Calculated properties

crystal  case  functional  remark  average majority-spin V d-level energy in the conduction band above the valence-band edge [eV]  lower edge of the majority-spin V d band in the conduction band relative to the VBM [eV]  E_top(majority-spin V d, CB) − E_VBM [eV]  occupancy of the majority-spin V d-like state in the CB [%]  V weight of the majority-spin V d level in the conduction band [%]
V-substituted SiGe (F-43m, 3.12% V occupancy on the Si site, 7.3×10²⁰ cm⁻³)  ordered alloy, periodically repeated neutral dopants, lattice constants fixed at the undoped r2SCAN values, no SOC  LAK on r2SCAN geometries  not checked against measurements  1.48  1.20  1.88  0.0  51
V-substituted 2H-WSe2 (P63/mmc, 12.5% of the W sublattice, 2.0×10²¹ dopants/cm³)  ordered uncharged dopants in a bulk layered crystal, r2SCAN+rVV10-optimized lattice of the undoped material, spin-orbit effects ignored  r2SCAN on r2SCAN+rVV10 geometries  not checked against measurements  1.53  0.87  2.56  0.0  46